MnGeTe3 in R-3, sheet, 1 layer; DFT-HSE06 (remark: doubtful: it includes the strain energy of another functional's geometry); E_f -0.27 eV atom⁻¹
Au3Zn (11-20) surface in P-6m2, 7.3 Å film; DFT-r2SCAN; avg. NN distance rNN 2.643 Å; slab thickness between the outermost nuclei 5.587 Å; separation of the closest pair of atoms 2.558 Å
Ca2CoPt3Si4 in P-4m2, neutral Co-on-Pt antisite defect (CoPt) (5-fold site), 30-atom cell; DFT-r2SCAN; mean radial displacement of the defect's first coordination shell (positive outward) -0.171 Å; maximum host-atom displacement 0.193 Å
IrPdNi4Ge4Si2 in I4mm; MACE-MPA-0 (machine-learned potential); transverse acoustic velocity vT in polycrystalline form 2.078 km/s; θD from the mean sound velocity 289.2 K
AuZn5 (010) surface in P2_1/m, 4.0 Å film; AM05; work function φ 3.23 eV
InGa2S2Se in Cm; rev-vdW-DF2; electron effective mass m* 0.25 m₀
YRh2Sn in I4/mmm, (100) surface, 4.5 Å film; DFT-HSE06; work function φ 3.47 eV
Pd2NiAu3Sn6 in C2/m, (110) surface, 4.0 Å film; DFT-HSE06; work function φ 4.31 eV
Ca4Bi4O8I3Br in Cm; DFT-r2SCAN; electron effective mass m* 0.63 m₀
CdHg2S3 in Cmc2_1; PET-MAD-S 1.6 (machine-learned potential); G_VRH 13.58 GPa; Hill-averaged Young's modulus 37.69 GPa; Poisson's ratio νH in the Hill approximation 0.388; aggregate compressional wave velocity VP 3.373 km/s; transverse acoustic velocity vT in polycrystalline form 1.444 km/s; θD from the mean sound velocity 164.2 K
SrPt2Zn4 in P4_2/mnm, neutral Sr self-interstitial (Sr(i)), 28-atom cell; DFT-HSE06; density of electronic states g(E) within roughly 0.4 eV on either side of the Fermi level 0.239 states/eV per atom
bridgmanite (MgSiO3) in Pnma, Br substituting for O (4-fold site), 1 in 24; DFT-HSE06; unit cell dimension a 4.951 Å; lattice constant b 7.312 Å; lattice constant c 4.803 Å; mean dopant–neighbour distance over the 4 closest atoms 2.318 Å; lattice volume change on a per-atom basis 7.564 %
TiIrCoSi in F-43m, (110) surface, 6.3 Å film; DFT (LDA) (remark: not the ground state); density of electronic states g(E) within roughly 0.2 eV on either side of the Fermi level 0.708 states/eV per atom; maximum local spin moment 0.054 μ_B; spin polarisation near the Fermi level -0.49 %
Ag4Zn4InGa3 in P3m1; DFT-PBEsol; E_f 0.01 eV atom⁻¹
alpha-CTa2 in P-3m1, (11-20) surface, 7.7 Å film; rev-vdW-DF2; density of electronic states g(E) within roughly 0.2 eV on either side of the Fermi level 0.616 states/eV per atom
In4GaP4As (010) surface in Imm2, 4.1 Å film; DFT-HSE06; ionization potential (IP) 5.63 eV